Calculated properties

DFT (PBEsol) gives randomly distributed Ti_Al substitutional defects in NiAl (space group Pm3̄m, no. 221) (concentration 24% on the aluminum sublattice, 11.8 per 100 sites overall) a theoretical density of 6.23 g cm⁻³ and a ΔV/V0 vs. the defect-free crystal with equal site count (uncertainty ≥ 0.5 percentage points) of 3.4 %.

hybrid DFT (HSE06) gives a pair made of scandium substituting for silicon and the oxygen interstitial in 4H-SiC (space group P6₃mc, no. 186) (4H polytype, charge +1, spin 1, on the quasi-cubic site of Si, about C1 symmetry, nucleus: Si with 4 C at 1.85 to 1.88 Å, 3.76 Å from the atom with the most spin) (remark: the ground state is unsure; the isotropic part lacks core polarization) a smallest-magnitude principal value of the ²⁹Si hyperfine tensor of 12.1 MHz, a ²⁹Si A-tensor principal component of second-largest magnitude of 13.4 MHz and a ²⁹Si principal hyperfine coupling constant of largest magnitude of 14.1 MHz.

DFT (r2SCAN) gives layer-ordered wurtzite AlN with Y on 25% of cation sites, filling one basal plane after the next adjacent one (stress-free conditions, Al₃₆Y₁₂N₄₈ computational cell, concerted polarization reversal of the whole cell via the layered hexagonal geometry) (remark: not checked against measurements) a ferroelectric switching barrier of 322.9 meV per formula unit and a reaction energy of polarization switching, E_final − E_initial, without dopant rearrangement of 0.1 meV per formula unit.

RPBE//rev-vdW-DF2 gives the reaction H₂* + F* → HF* + H* on Ir(211) precovered with 14.6 F per nm² (surface cell area 1.09 nm²) (remark: the layer rearranges into a higher form than its reference, and a lower one may exist; the layer has a lower arrangement that the search missed; a lower minimum lies just before the saddle) a ΔE‡ from the separately adsorbed reactants of 0.38 eV.

r²SCAN molecular dynamics predicts that the recoil ejection of Zr from the surface of bare m-ZrO₂(1̄11) surface (kick along the outward normal to the Zr atom, which has 6 Zr-O bonds to the surface and lies 0.90 Å below the highest atom, 1.33 nm² cell at 0 K, one trajectory after a recoil of 18.23 eV, the departing fragment being the kicked atoms with any ligands that hung on them, less any that have broken away) has a normal kinetic energy of the departing fragment at 104.51 fs of 1.08 eV, a normal kinetic energy of the departing fragment at 140.74 fs of 0.92 eV, a normal kinetic energy of the departing fragment at 179.33 fs of 1.14 eV and a normal kinetic energy of the departing fragment at 222.34 fs of 1.06 eV.

ωB97M-V//ωB97X-D3(BJ) predicts that gaseous CoCp(NMe3) (name: (cyclopentadienyl)(trimethylamine)cobalt) (remark: not checked against measurements; the ion is at best metastable; a dipole-bound anion wouldn't show in this basis) has an AEA (anion consists of loosely bound fragments) of -0.59 eV.

harmonic transition-state theory on RPBE//rev-vdW-DF2 gives the reaction Ti(N(CH3)2)2Cl2* → Ti(CH3NCH2)(N(CH3)2)Cl2* + H* on Si-terminated C54-TiSi2(111) precovered with 3.7 N(CH3)2 per nm² (surface cell area 1.36 nm²) (remark: may be too fast, as any rise to the separated fragments isn't counted; the reactant is unbound in this method, so this means little) a base-10 logarithm of the forward reaction rate constant in s⁻¹ at 200 °C of -6.4, a base-10 logarithm of the forward reaction rate constant in s⁻¹ at 300 °C of -3.1 and a base-10 logarithm of the forward reaction rate constant in s⁻¹ at 400 °C of -0.8.

harmonic transition-state theory on RPBE//rev-vdW-DF2 gives the reaction Rh(EtCp)(chd)* → Rh(EtCp)* + chd* on Rh(111) precovered with 5.7 NH per nm² (1.57 nm² cell, chd: 1,3-cyclohexadiene) (remark: the path may rise further; a lower path may have been missed; only an estimate, as no saddle converged; may be too fast, as any rise to the separated fragments isn't counted) a log₁₀ of the reaction probability per gas-surface collision at 300 °C, without blocking by the layer of -24.9.

G0W0@ωB97X-D3(BJ)//ωB97X-D3(BJ) gives gaseous BMe2(CH2tBu) (name: dimethyl(neopentyl)borane) (remark: not checked against measurements) a negative of the energy of occupied level 14 relative to vacuum, counted from the highest, degenerate levels grouped of 21.8 eV, a negative of the energy of occupied level 15 relative to vacuum, counted from the highest, degenerate levels grouped of 22.2 eV, a negative of the energy of occupied level 16 relative to vacuum, counted from the highest, degenerate levels grouped of 23.1 eV and a negative of the energy of occupied level 17 relative to vacuum, counted from the highest, degenerate levels grouped of 25.6 eV.

HSE06 on r²SCAN geometries gives a Ga atom (bonded to 4 O at 1.81 to 1.87 Å) (the lower in coupling of 2 such) in non-crystalline In–Ga–Zn oxide with [In]:[Ga]:[Zn] = 1:4:1 (melt-quench model no. 5, without defects) (remark: such values missed their lab check; a learned potential made the glass) a ⁷¹Ga quadrupole coupling C_Q (eQV_zz/h) of -20.6 MHz.

PBEsol ΔSCF on r²SCAN+rVV10 geometries predicts that a C atom (bonded to O and 2 C, and to Ta of the surface) of intact adsorbed acetylacetone (enol) on adsorbate-free Ta(110) (coverage = 0.81/nm2) (remark: its lab check passed, but had no case like this) has a BE(C 1s) relative to the Fermi edge with single-line experimental calibration of 285.70 eV.

r²SCAN + harmonic transition-state theory predicts that Iᵢ migration in Ni₃Si (space group Pm3̄m, no. 221) (resting configuration: I substitutes for Si and expels it, in I2 gas at 1 bar, ideal dilute solution without compound formation) (remark: not checked against measurements; the lowest interstitial has a host atom off its site, which may take a high barrier to reach; the whole cell distorts with the interstitial, so it may depend much on the cell's size; the small cell strains the interstitial, raising its energy; the small cell strains the saddle, raising its energy; one saddle of the network is mostly a move of host atoms, with an assumed prefactor; a lower path may have been missed; reaching this path from the most stable site may cost more) has a log₁₀ of the permeability Φ (atoms m⁻¹ s⁻¹) at 100 °C of -117.9, a log₁₀ of the permeability Φ (atoms m⁻¹ s⁻¹) at 400 °C of -57.7 and a log₁₀ of the permeability Φ (atoms m⁻¹ s⁻¹) at 800 °C of -29.6.

rev-vdW-DF2//r²SCAN+rVV10 gives the etch reaction 1/2 Al2O3(s) + 3 HCl(g) + NMe3(g) → AlCl3(NMe3)(g) + 1.5 H2O(g) of Al₂O₃ bulk phase (space group R-3c) (remark: only r2SCAN+rVV10 has a lab check's verdict) a ΔE_rxn per atom removed (overall reaction) of -0.42 eV.

optB86b-vdW on r²SCAN geometries gives bismuth substituting for silicon in WSi₂ (space group I4/mmm, no. 139) (chemical potentials bounded by the elemental phases or spontaneous vacancy formation, competing compounds not considered) (remark: not checked against measurements; may not be converged with the cell's size) a heat of solution of bulk bismuth at the W-rich limit of 3.88 eV and a heat of solution of bulk bismuth at the Si-rich limit of 4.34 eV.

HSE06 on r²SCAN geometries gives an O atom (bonded to 3 Ga; 2.75 Å from the defect) at an O vacancy holding one H (charge +1; as H on metal; the missing O was bonded to 3 Ga; nearest metals Ga at 1.6 Å, Ga at 1.9 Å, Ga at 3.0 Å, Ga at 3.2 Å and Ga at 3.6 Å) in amorphous Ga-Zn oxide (Ga:Zn = 5:1) (remark: such values missed their lab check; a learned potential made the glass; includes a lasting rearrangement of the glass) a ¹⁷O NMR quadrupolar coupling parameter C_Q of 5.33 MHz.

r²SCAN on HSE06 geometries predicts that iridium substituting for hafnium in m-HfO₂ (charge -2, spin 1/2, about C1 symmetry, nucleus: O with 1 Ir at 1.93 Å and 2 Hf at 2.01 to 2.12 Å, 1.93 Å from the atom with the most spin) (remark: this charge is never the stable one; in a test radical the isotropic part was over 25% off the all-electron value) has an isotropic hyperfine interaction with the oxygen-17 nucleus of -11.0 MHz and a uniaxial hyperfine constant b of the oxygen-17 nucleus (A∥ = a + 2b) of -16.5 MHz.

transition-state theory on rev-vdW-DF2//r²SCAN+rVV10 predicts that the reaction O-H* + AlCl3 → O-AlCl2* + HCl (first ligand exchange) on hydroxylated wz-ZnO(101̄0) surface bearing 3.0 terminal and 3.0 bridging OH plus 3.0 H₂O per nm² (1.34 nm² surface cell) (remark: r2SCAN+rVV10 missed its lab check on barriers; other bonds change too; the products lie above the transition state) has a log10 k (s⁻¹) for barrier crossing starting from an intermediate, 100 °C of 6.5, a log10 k (s⁻¹) for barrier crossing starting from an intermediate, 200 °C of 8.0, a log10 k (s⁻¹) for barrier crossing starting from an intermediate, 300 °C of 9.0 and a log10 k (s⁻¹) for barrier crossing starting from an intermediate, 400 °C of 9.7.

LAK on r²SCAN geometries predicts that an O atom (bonded to 3 Ga; 3.41 Å from the defect) at interstitial H (charge -1; as a hydroxyl; nearest metals Ga at 2.3 Å, Ga at 2.5 Å, Ga at 2.6 Å, Ga at 2.7 Å and Ga at 2.7 Å) in amorphous InGaO_x (In/Ga = 1/5) (remark: such values missed their lab check; a learned potential made the glass; metals trap two of the electrons, and in HSE06 such forms are almost never as stable as charge +1; includes a lasting rearrangement of the glass) has a ¹⁷O NMR quadrupolar coupling parameter C_Q of 4.77 MHz.

DFT (r2SCAN) gives Ga migration by the vacancy mechanism in NbN (space group P-6m2) (on N's site, paired with a vacancy of N) a QTAIM charge of Ga in the ground-state configuration of -0.78 e, a magnetic moment of Ga in the lowest-energy state of 0 μB, a defect relaxation volume in the ground state of 12.7 Å³, a closest Ga-Nb contact in the lowest-energy structure of 2.35 Å and a closest Ga-N contact in the lowest-energy structure of 2.93 Å.

HISS predicts that missing O atom near the interface of amorphous HfO₂ with amorphous Al₂O₃ (z = 0.1 Å into amorphous Al₂O₃, with z = 0 at interface 1) (remark: one site in one model; the glass itself may hold the carrier; the defect moves or rebonds away from this site; a lower structure may be missing; the same calculation in HSE06 missed its lab check) has a +2/-1 trap level above the valence band edge of amorphous HfO₂ of 5.55 eV.

DFT (PBEsol) predicts that Nb solute substituting for Pt at the 60° dislocation with Burgers vector 1/2⟨110⟩ in Pt (space group Fm3̄m, no. 225) (b = 1/2⟨110⟩, line direction ⟨110⟩, slip plane (111), defect spacing of 8.3 Å along the line) (remark: the same calculation in r2SCAN missed its lab check in other metals) has a segregation energy to the dislocation, sign chosen so that positive means attraction of 0.11 eV.

r²SCAN+rVV10 predicts that a gain peak (mostly the C-H stretch of CH bonded to two C and Hf) in the infrared difference spectrum (after less before, reacting groups only, field normal to the surface, 20 cm-1 line width) of the step O-Hf(C5H5)2Cl* + H2O → O-Hf(C5H5)2(OH)* + HCl (earlier: HfCp2Cl2 binds at O-H and loses Cl as HCl) on hydroxylated α-cristobalite SiO₂(101) (single silanols, 4.9 OH/nm²) (cell area 1.6 nm²) (remark: not checked against measurements; the product may have lower forms) has an infrared intensity per cell of a single line as high as the gain peak of 180 km/mol.

TASK predicts that Mo at the Al site near the interface of a-Al₂O₃ on ML MoS₂ (within a-Al₂O₃, 2.0 Å beyond interface 1, first shell of 4 O) (remark: one site in one model; includes a wider rearrangement of the stack; the defect moves or rebonds away from this site; not converged with the cell's size; an unsure charge correction; the same calculation in HSE06 missed its lab check) has an effective correlation energy U_eff at charge state +2 of 1.56 eV.

PBEsol (partly with r²SCAN force constants) + T-matrix and Boltzmann transport predicts that the iron interstitial in w-AlN (defect charge +3, spin moment 1 μB, scattering by free carriers excluded, direction-averaged) (remark: the same calculation in r2SCAN missed its lab check on dopants that give free carriers; the defect's scattering is probably a little low; leaves out scattering by the defect's spin or reorientation) has a 300 K lattice thermal conductivity at a defect density of 1E17 cm-3 of 312 W/m-K, a kL (300 K, defect conc. 1e18 cm⁻³) of 306 W/m-K, a κph (T = 300 K, n_def = 1 × 10¹⁹ cm⁻³) of 263 W/m-K, a lattice thermal conductivity κL (300 K, 1e20 defects/cm³) of 136 W/m-K and a κL at 300 K with 1 × 10²¹ defects/cm³ of 45.2 W/m-K.

dielectric-dependent r²SCAN hybrid on r²SCAN geometries gives Ge substituting for P at the P core of a 90° Shockley partial in InP (space group F4̄3m, no. 216) (Burgers vector 1/6⟨112⟩, line along ⟨110⟩, glide plane (111), core structure: glide set, with the double-period reconstruction, one defect per 16.7 Å of line) (remark: the same calculation in r2SCAN missed its lab check in Si; includes the potential of a charged line, which depends on the cell) a defect–dislocation binding energy for q = -1, positive for attraction of 1.04 eV.

r²SCAN with HSE06 band edges predicts that gold substituting for titanium in tetragonal perovskite BaTiO₃ (at the chemical-potential limit giving the lowest formation energy, Δμ(Au) = 0 eV, Δμ(Ti) = -8.88 eV (elemental references)) (remark: the perfect host is probably unstable at 0 K; not checked against measurements) has an E_f(q = +1, EF = E_VBM) of 0.72 eV, an E_f(q = 0, EF = E_VBM) of 2.13 eV, an E_f(q = -1, EF = E_VBM) of 3.49 eV, an E_f(q = -2, EF = E_VBM) of 5.74 eV, an E_f(q = -3, EF = E_VBM) of 8.45 eV and a defect formation energy with EF halfway between the VBM and CBM of 1.83 eV.

r²SCAN on r²SCAN+rVV10 geometries predicts that a surface N atom (bonded to H and 2 Si; 0.3 Å below the adsorbate-free surface's top heavy atom) beside reacted HfCp(NMe2)3 (split into C11H22HfN3 (on N and Si) and H (on N)) on bare β-Si₃N₄ (0001) surface (coverage = 0.67/nm2) (remark: the surface is metastable, as it has a lower form; other products may be lower) has a Bader effective charge of nitrogen in the ground state of -1.96 e and a QTAIM charge of N in the presence of the core hole, including the hole's charge of -1.57 e.

hybrid DFT (HSE06) gives the oxygen-vacancy–nitrogen complex near the interface of a-SiO₂-capped β-Ga₂O₃(2̄01) (depth 1.0 Å in β-Ga₂O₃ (from interface 1)) (remark: one site in one model; this method missed its lab check) an isotropic N-14 hyperfine coupling constant of the atom with the largest spin density, charge state +4 of 13.1 MHz.

HISS gives interstitial H at the interfaces of SiO₂ on both polar surfaces of Al₀.₂₅Ga₀.₇₅N (2.6 Å into the Al0.25Ga0.75N from interface 2, the N face, (000-1), of Al0.25Ga0.75N against SiO2, bonded to 1 N at charge +1, bonded to 3 Al at charge -1, Fermi level at the VBM of Al0.25Ga0.75N, against H2 molecules) (remark: one site in one model; the H stays a proton, with its electrons on the stack's own atoms; not checked against measurements) a formation energy (q = 0) of 2.33 eV.

LAK on r²SCAN geometries gives an O atom (bonded to 4 In; 3.16 Å from the defect) at an O vacancy holding two H (charge +2; as one H on metal and a hydroxyl; the missing O was bonded to 4 In; nearest metals In at 2.1 Å, In at 2.2 Å, In at 2.5 Å, In at 2.6 Å and Ga at 3.6 Å) in amorphous InGaO_x (In/Ga = 2/1) (remark: such values missed their lab check; a learned potential made the glass) a ¹⁷O NMR quadrupolar coupling parameter C_Q of 2.70 MHz.

r²SCAN+rVV10 gives a bilayer of GaSe-type Ga2SSe (S-Ga-Ga-Se from the bottom) on GaS with its upper layer shifted 7/12 of the cell's long diagonal from AbbA AccA stacking (sites lettered from the bottom, anions in capitals, strained to a common lattice, AbbA BaaB is at 1/3) (remark: not checked against measurements) an E − E(AbbA BaaB) of 10.13 meV per unit cell, an interlayer separation measured between the facing planes of atoms of 3.241 Å and an electrostatic potential offset between vacuum plateaus (top minus bottom) of 214.5 mV.

BEEF-vdW on rescaled rev-vdW-DF2 geometries gives inward transport of nitrogen atoms at the (101̄0)-oriented ruthenium surface (N coverage 10.1 nm⁻² (7 per cell), least strongly bound atom, lowest-energy adsorption site → lowest-energy subsurface site (depth ≤ 2.15 Å), others stay on the surface) (remark: not checked against measurements; metastable, as a structure with two adatoms bonded lies lower; the saddle leads to a state with another adatom moved) a ZPE-uncorrected overall barrier of 0.85 eV.